Simulation summary

Formula & Space group & System & Functional & Remark & Result \\
\hline
antimonselite (diantimony triselenide) & - & substitutional Be on the Sb site (Be_Sb), Wyckoff position 4c, coordinated by 6 Se at an average distance of 2.95 Å & r²SCAN+rVV10 with HSE06 band edges & this method missed its lab check & most positive stable charge 1 e; lowest charge state that is stable -1 e \\
AlGa₃P₄ & No. 215 & substitutional C on the Al site (C_Al), alloy with ordered site occupancies & r²SCAN with HSE06 band edges & this method missed its lab check & most positive stable charge 1 e; lowest charge state that is stable -1 e \\
zinc-blende ZnS & F-43m & As on Zn's site & DD-RSH-CAM & - & most positive stable charge 3 e \\
cubic scandium sesquioxide & No. 206 & Au interstitial (Auᵢ) & r²SCAN with HSE06 band edges & a lower state may be missing; a charge may not be stable; the carriers may be the host's own & most positive stable charge 5 e \\
AlGaSb₂ & No. 115 & Mg interstitial (Mgᵢ), alloy with ordered site occupancies & DD-RSH-CAM & a further charge may be stable; a lower state may be missing; this method missed its lab check & most positive stable charge 2 e \\
zinc monoxide & - & substitutional Si on the O site (Si_O) & DD-RSH-CAM & - & most positive stable charge 6 e \\
stibnite Sb2S3 & Pnma & As on S's site, on the 4c site with 3 Sb neighbours at a mean 2.72 Å & HSE06 & a further charge may be stable; not checked against measurements & most positive stable charge 5 e; lowest charge state that is stable -1 e \\
tetragonal zirconium(IV) oxide & - & substitutional Al on the Zr site (Al_Zr) & HSE06 & not checked against measurements & most positive stable charge 3 e; lowest charge state that is stable -1 e \\